r2SCAN predicts that trigonal LaSiO (P-3m1, no. 164) has a total magnetic moment per atom of 0.00 μB per atom.
r2SCAN predicts that tetragonal Ti5C4H (I4/m, no. 87) has a total magnetic moment per atom of 0.00 μB per atom.
r2SCAN+rVV10 predicts that monoclinic NaGeNbO5 (Cc, no. 9) has a total magnetic moment per atom of 0.00 μB per atom.
r2SCAN gives rhombohedral CaLa3Al6Th4Si6O10 (R3m, no. 160) a total magnetic moment per atom of 0.00 μB per atom.
r2SCAN predicts that Y2Fe15Ga2 (R-3m) has a total magnetic moment per atom of 1.97 μB per atom.
PBEsol gives rhombohedral Ta4Ru3 (R-3m, no. 166) a total magnetic moment per atom of 0.00 μB per atom.
r2SCAN predicts that orthorhombic NbSiB (Pmmm, no. 47) has a total magnetic moment per atom of 0.00 μB per atom.
r2SCAN gives trigonal Ta6Si2O9N2 (P-3m1, no. 164) a total magnetic moment per atom of 0.00 μB per atom.
r2SCAN gives cubic Sc3ZrAu4 (Im-3m, no. 229) a total magnetic moment per atom of 0.00 μB per atom.
r2SCAN predicts that Tm4S3 (Pm-3m) (remark: 4f moments left out) has a total magnetic moment per atom of 0.00 μB per atom.
r2SCAN gives cubic Mg6GeAsN2 (Fm-3m, no. 225) (remark: the magnetic order is undecided) a total magnetic moment per atom of 0.08 μB per atom.
HSE06 predicts that Pr2TaNbO8 (C2) (remark: 4f moments left out) has a total magnetic moment per atom of 0.00 μB per atom.
r2SCAN+U gives Sr3WO6 (Pnma) a total magnetic moment per atom of 0.00 μB per atom.
r2SCAN+rVV10 predicts that C8H8Br (C222) has a total magnetic moment per atom of 0.00 μB per atom.
HSEsol predicts that monoclinic CsScSnS4 (C2/m, no. 12) has a total magnetic moment per atom of 0.00 μB per atom.
HSE06 predicts that tetragonal GeSe2 (I-42d, no. 122) has a total magnetic moment per atom of 0.00 μB per atom.